- reduced-density amorphous InGaZnO4 (ρ = 4.75 g cm⁻³), Ga atom (bonded to 4 O; 3.32 Å from the defect) at interstitial H (charge -1; as H on metal; nearest metals Zn at 1.7 Å, In at 2.2 Å, In at 2.2 Å, Ga at 2.9 Å and In at 3.3 Å): HSE06 on r2SCAN geometries (remark: such values missed their lab check; a learned potential made the glass; usually not the lowest form at this charge; includes a lasting rearrangement of the glass) quadrupole coupling C_Q of ⁷¹Ga 8.9 MHz